DFT results

crystal & symmetry & case & functional & remark & result \\
\hline
AgGeP & R3m, no. 160 & in the AgSiP lattice & SOGGA & without LO-TO splitting & highest-frequency Γ mode without LO–TO splitting 454 cm-1 \\
TlInCd2F4Cl2 & I4mm, no. 107 & external pressure of 2 GPa & HSE06 & - & volume 20.7 Å³/atom \\
Ga4PAs2Sb & I-4, no. 82 & - & GFN1-xTB (tight binding) & - & volume 24.7 Å³/atom \\
MgAuAl & F-43m & - & GGA-PBEsol & - & calculated E_g 0.00 eV \\